Calculated properties

## BaPb3Ca4Te8 (I4/mmm)
PBEsol results
ΔE$_{mix}$ vs. P4/mmm BaCaTe$_{2}$ and P4/mmm PbCaTe$_{2}$: 6.059 meV atom⁻¹